DFT results

According to r²SCAN+rVV10, cation-codoped polar orthorhombic HfO2 containing Sc (3.12% of cation sites) and Ta (3.12% of cation sites) (fully relaxed, one Hf30ScTaO64 SQS, uniform shift-across (SA) switching path through Pbcm, O passing through the cation planes) has a cell volume per cation at the saddle point of 32.19 Å³ and a computed bandgap (at the transition state) of 4.39 eV.
According to r²SCAN+rVV10, a pseudomorphic Zr film on monolayer WS2 (remark: this method missed its lab check on wetting) has a wetting energy per atom for monolayer 1 (relative to unstrained bulk metal, negative if wetting is favorable) of 1.00 eV, a layer-resolved formation energy per atom, ML 2, relative to unstrained bulk metal of -0.16 eV, a layer-resolved formation energy per atom, ML 3, relative to unstrained bulk metal of 0.07 eV, a change in surface energy on adding the first monolayer, relative to the bulk metal of 1.84 J/m² and a mean adatom binding energy in the first ML, gas-phase atom reference (positive = bound) of 4.96 eV.
At the r²SCAN+rVV10 level, the removal of one surface atom as AlF3(g) on α-Al2O3(0001) bearing 15.3 bridging OH groups per nm², after uptake of 4.4 HF per nm² (1.37 nm² supercell) (remark: not checked against measurements; a rebuilt layer, which a real surface needn't reach; an upper bound) shows a lowest removal energy found among the sites, with any ligands supplied by the surface of 4.85 eV.
At the r2SCAN level, an O atom (bonded to 3 In and 1 Zn; 3.13 Å from the defect) at an O vacancy holding one H (charge -1; as H on metal; the missing O was bonded to 1 In, 1 Ga and 1 Zn; nearest metals In at 1.6 Å, Ga at 1.7 Å, Zn at 2.5 Å, Zn at 2.7 Å and Ga at 3.7 Å) in amorphous InGaZnO4 (remark: not checked against measurements; a learned potential made the glass; metals trap two of the electrons, and in HSE06 such forms are almost never as stable as charge +1; without the cell's charged background, about 0.2 eV higher per unit of positive charge; with the core hole its sign may differ) shows a ΔEB(O 1s, initial state) with respect to the pristine-film O average of 0.28 eV and an initial-state oxygen 1s core-electron binding energy minus that of the same atom without the defect of 0.01 eV.
At the harmonic transition-state theory on r²SCAN+rVV10//rev-vdW-DF2 level, the reaction Ru(acac)2(CO)2* → Ru(acac)(CO)2* + acac* on Ru(0001) precovered with 5.7 NH per nm² (1.59 nm² cell, acac: acetylacetonate) (remark: the same calculation in rev-vdW-DF2 missed its lab check on clean surfaces' barriers; any barrier to entering the layer is left out; DFT didn't follow the whole path; may be too fast, as any rise to the separated fragments isn't counted) shows a log10(sr) at 300 °C, with sr the reactive sticking coefficient without blocking by the layer of 0.0.
At the RPBE on rescaled r²SCAN geometries level, the Ti_Cu-C_i pair in copper (Fm-3m) (cell with 108 lattice sites, defect–defect distance 4.08 Å, 1 bridging host atom, C 6-fold coordinated to Cu) (remark: not checked against measurements) shows a binding energy (positive for attraction) of 0.009 eV.
At the HSE06 level, interstitial Au in α-quartz SiO2 (P3221) (charge 0, spin 1/2, about C1 symmetry, nucleus: O with 2 Si at 1.62 to 1.70 Å, 2.58 Å from the atom with the most spin) (remark: this charge is never the stable one) shows a p-projected spin magnetization within the atom's PAW sphere of 0.119 electrons.
At the r²SCAN-D4//ωB97X-D3(BJ) level, the metathesis reaction MoOCl3 + SiH2I2 → MoOCl2I + SiH2ClI in the gas phase (remark: not checked against measurements) shows a ΔH of reaction at 298 K of -22.7 kJ/mol.
According to PBEsol + Landauer transport, O at the Σ11 (332)[1-10] symmetric tilt grain boundary in bcc Mo (interstitial, 4.3 solute atoms per nm²) (remark: the same calculation in r2SCAN missed its lab check on pure metals' clean boundaries; may not be converged) has a segregation-induced change in GB specific resistance of 0.359 fΩ m², a specific resistance of 1.24 fΩ m², an electron reflection coefficient R (mean) of 60.8 % and a Landauer conductance per unit area of 0.4884 ×10¹⁵ S/m².
According to HSE06-D3(BJ)//r²SCAN+rVV10, the etch reaction InF3(s) + 2 HNMe2(g) → InF(NMe2)2(g) + 2 HF(g) of bulk InF3 (R-3c) (remark: only r2SCAN+rVV10 has a lab check's verdict) has an overall reaction energy per atom removed of 4.17 eV.
At the r²SCAN+rVV10 level, t-HfO2:Sc (P42/nmc) with 6.25% Sc on the cation sublattice and 1.56% charge-compensating V_O on the O sublattice (film constrained in plane to the (001) net of the polar phase, biaxially strained by -2%, own lowest-energy orientation, alloy modeled by one Hf30Sc2O63 SQS) shows a volume per cation of 32.01 Å³ and a mean biaxial stress (tension positive) of -8.4 GPa.
According to r²SCAN+rVV10, one Cr atom on free-standing pristine graphene, at 6% biaxial tension (where it lands) (remark: this method missed its lab check) has a vertical distance from the sheet midplane of 1.92 Å.
At the HSE06 level, wz-GaN with a cation-site Er concentration of 4.17% (no applied stress, one SQS realization with cell contents Ga46Er2N48) (remark: this method missed its lab check; 4f levels left out) shows a computed bandgap (counting any defect levels) of 3.22 eV.
According to PBEsol ΔSCF on r²SCAN+rVV10 geometries, a surface Ir atom (bonded to 9 Ir, and to Cl of the adsorbate; 1.2 Å below the adsorbate-free surface's top heavy atom) beside intact adsorbed Cl2 on Ir(111) slab with a p(2×2) array of O adatoms in threefold fcc positions (¼ monolayer) (surface coverage 0.98 nm⁻²) (remark: at best metastable, as a reacted form is lower) has an Ir 4f7/2 core-electron binding energy (CEBE) from EF on a scale anchored to one measured line of 60.56 eV and an EB(Ir 4f7/2) − EB(substrate Ir 4f7/2) of -0.25 eV.
At the HSE06 level, substitutional Au complexed with substitutional C in elemental silicon (charge -1, spin 1, about C3v symmetry, nucleus: Si with 4 Si at 2.36 Å, 7.69 Å from the atom with the most spin, mean of 6 alike) (remark: the isotropic part lacks core polarization) shows a ²⁹Si HFC Axx (principal value of smallest magnitude) of -3.07 MHz, a ²⁹Si principal hyperfine coupling constant (intermediate in magnitude) of -3.17 MHz and a ²⁹Si A-tensor eigenvalue of greatest magnitude of -5.81 MHz.
According to r²SCAN+rVV10, P21/c monoclinic ZrO2 with cation-site Ta (3.12%) and anion-site N (1.56%) (no applied stress, one SQS realization with cell contents Zr31TaO63N) has an average AIM (Bader) charge of Ta of 2.95 e, an average AIM (Bader) charge of Zr of 2.68 e, an average AIM (Bader) charge of O of -1.34 e and an average AIM (Bader) charge of N of -1.65 e.
At the r²SCAN+rVV10//rev-vdW-DF2 level, SiH3Cl* decomposition to SiH2Cl* + H* over Ni/Si-terminated NiSi(111) with 2.6 atoms/nm² of predeposited silicon (supercell area of 1.16 nm²) (remark: the same calculation in rev-vdW-DF2 missed its lab check on clean surfaces' barriers) shows an activation energy (Ea) relative to the adsorbed reactant state of 0.29 eV, a reverse activation barrier from the separately adsorbed products of 1.16 eV and an ETS relative to the gas-phase reactant of -0.05 eV.
According to r²SCAN on r²SCAN+rVV10 geometries, As-substituted 2H-MoS2 (P63/mmc, 6.25% of the S sublattice, 2.3×10²¹ dopants/cm³) (periodically doped bulk layered solid, neutral dopants, cell held at the pristine r2SCAN+rVV10 size and shape, no spin-orbit interaction) (remark: not checked against measurements) has a valence band maximum relative to the Fermi level in the undoped crystal with the same hole density and a uniform neutralising background of 0.700 eV.
According to r²SCAN+rVV10, the reaction Al-O + HF → Al-F + H-O of one molecule with one Al-O bond in amorphous Zr2Al2O7 (at one 1.78 Å bond picked as typical, with the attacked Al bonded to 5 O, and the leaving O to 2 Al and 1 Zr at angles of 95° and 136° to the bond, before the molecule comes) (remark: a learned potential made the glass) has a Bader charge on Al at the site of attack of 2.50 e and a net atomic charge of the leaving O from Bader analysis of -1.57 e.
According to HSE06 ΔSCF, an Al atom (bonded to 4 O at 1.75 to 1.80 Å; 2.3 Å into the amorphous Al2O3 from the interface) in a stack of Al2O3 on As-terminated GaAs(001) (remark: atoms' shifts narrowly missed their lab check; one small model of the interface; the frozen core made Al's shifts 12% off in test molecules) has an Al 2p CLS vs. mean BE inside a-Al2O3 of 0.12 eV.
According to r²SCAN+rVV10, the reaction N-H* + Hf(OtBu)4 → N-Hf(OtBu)3* + tBuOH (first ligand exchange) on β-Si3N4(0001) with 6.0 NH2 and 6.0 NH per nm² (1.50 nm² cell) has a Bader charge of the reacting N atom at the transition state of -1.76 e, a Bader charge of the reacting H atom at the transition state of 0.56 e, a Bader charge of the reacting Hf atom at the transition state of 2.65 e and a Bader charge of the reacting O atom at the transition state of -1.23 e.
At the transition-state theory on rev-vdW-DF2//r²SCAN+rVV10 level, the reaction MoOF4 → MoF4* + O* at a full inhibitor layer of acetylacetone (enol) (bound by Hacac → C5H7O2* + ½ H2; 2.7 per nm²) on bare (110) face of tungsten (1.48 nm² slab cell, gas phase at 10 Pa) (remark: not checked against measurements; from a constrained structure, not a true saddle; the adsorbed precursor is ionized, so this holds only at about one per cell; the product can fall back, so it assumes a further step that takes 1 s; with estimated vibrations) shows a log10 of net reaction events per site per second at 250 °C, disregarding competing reactions of -9.9, a log10 of net reaction events per site per second at 400 °C, disregarding competing reactions of -8.7 and a log10 of net reaction events per site per second at 550 °C, disregarding competing reactions of -9.5.
According to transition-state theory on HSE06-D3(BJ)//r²SCAN+rVV10, the reaction Hf(OiPr)4 → Hf(OiPr)3* + OiPr* (Hf(OiPr)4 = tetraisopropoxohafnium) on amorphous MoO3 slab with a surface OH density of 4.1 per nm², modeling the native oxide on molybdenum (1.46 nm² slab cell, gas phase at 10 Pa) (remark: r2SCAN+rVV10 missed its lab check on sticking probabilities; from a constrained structure, not a true saddle; includes a rearrangement of the surface; one patch of a glass that a learned potential made; with estimated vibrations) has a log k (base 10, k in s⁻¹) for the surface reaction from the adsorbed state at 250 °C of 8.0.
According to r²SCAN+rVV10, MoOCl4 adsorbed on bare monoclinic WO3(001) (coverage 0.92 per nm², intact) (remark: not checked against measurements) has an adsorption energy, defined as E(adsorbate/surface) − E(surface) − E(free adsorbate) of -1.21 eV.